| Formula | System | Functional | Remark | q(EF = E_VBM), a-InGaZnO4 [e] | Stable charge q with the Fermi energy at the amorphous InGaZnO4 conduction-band edge [e] |
|---|---|---|---|---|---|
| near-interface N_O in an a-SiO2/a-InGaZnO4 stack | mixed Ga/In/Zn coordination (1/1/2), 3.0 Å inside a-InGaZnO4 from interface 1 | HSE06 | one site in one model; shallow levels aren't counted; includes a wider rearrangement of the stack; a more oxidized form may be more stable | 5 | -1 |